Calculated properties

Calculations on an isolated Cu adatom on W(110) with 25% Sb in the top layer with r²SCAN+rVV10 (remark: the added element's arrangement is assumed) yield an energy change on exchange with a surface atom of -1.308 eV.
With r²SCAN+rVV10, we obtain for a single Mo adatom on Ta(110) with In in a quarter of its top layer (remark: the added element's arrangement is assumed) an energy change on exchange with a surface atom of -1.874 eV.
Calculations on an isolated Ru adatom on Cu(100) with 25% Ga in the top layer with r²SCAN+rVV10 (remark: the added element's arrangement is assumed) yield an energy change on exchange with a surface atom of -1.066 eV.
With r²SCAN+rVV10, we obtain for an isolated Cu adatom on Mo(110) with 25% Zn in the top layer (remark: the added element's arrangement is assumed) an energy change on exchange with a surface atom of -0.144 eV.